Computed values

zinc nickel oxide Zn₃NiO₄ (space group No. 65)
functional: vdW-DF-cx+U+SOC
remark: not the ground state
largest spin moment on one atom: 1.775 μB
largest orbital moment on one atom, in size: 0.186 μB

ErScP2O8 (space group I-4m2)
functional: GGA-PBEsol
largest spin moment on one atom: 2.874 μB

RaBiO₂I (space group No. 63), Se_I center, 1 in 8
functional: r2SCAN meta-GGA
remark: doubtful: two programs disagree under PBEsol
largest spin moment on one atom: 0.800 μB

monoclinic ZrO2 (space group P21/c), Mo substituting for Zr, 1 in 8
functional: r2SCAN meta-GGA
remark: doubtful
largest spin moment on one atom: 1.246 μB

lithium ruthenium bromide Li₂RuBr₆ (space group No. 162), 2D form, 2 layers
functional: HSE06+D3(BJ)
largest spin moment on one atom: 1.623 μB

K2NaCuF6 (space group Fm-3m)
functional: LDA+U
remark: not the ground state
largest spin moment on one atom: 1.119 μB

Ag2MnCr2S6 (space group C2/m), (110) surface, 10.1 Å film
functional: PBEsol+SOC
largest spin moment on one atom: 3.127 μB
largest orbital moment on one atom, in size: 0.036 μB

cobalt indium telluride CoIn₂Te₄ (space group No. 5)
functional: r2SCAN meta-GGA
largest spin moment on one atom: 2.330 μB

zinc tantalum oxide ZnTa₂O₆ (space group No. 136), C_O center (site 1 of 2), 4.17% C
functional: HSE06 hybrid DFT
remark: doubtful: two programs disagree under PBEsol
largest spin moment on one atom: 1.026 μB

geikielite (MgTiO3) (space group R-3), W substituting for Ti, 1 in 8
functional: r²SCAN+rVV10
remark: doubtful: differences from other cells or methods may come from unequal k-meshes, smearings or other settings
largest spin moment on one atom: 0.742 μB

In₇GaPAs₇ (space group No. 1), neutral V_In center (site 3 of 7), 32-atom cell
functional: r²SCAN+rVV10
largest spin moment on one atom: 0.268 μB

scandium nickel aluminum oxide ScNiAlO₄ (space group No. 74)
functional: PBEsol+SOC
remark: not the ground state
largest spin moment on one atom: 1.522 μB
largest orbital moment on one atom, in size: 0.140 μB

La₂FeCoSn₂N₂ (space group No. 115)
functional: HSE06 hybrid DFT
largest spin moment on one atom: 2.847 μB

Ag₂FeSnSeS₃ (space group No. 31)
functional: TM
remark: not the ground state
largest spin moment on one atom: 3.171 μB

MgBi2O6 (space group P42/mnm), Au substituting for Mg, 1 in 4
functional: MS-PBEl
largest spin moment on one atom: 0.404 μB

Sr₂CuP₂O₈ (space group No. 12)
functional: r2SCAN meta-GGA
remark: not the ground state
largest spin moment on one atom: 0.700 μB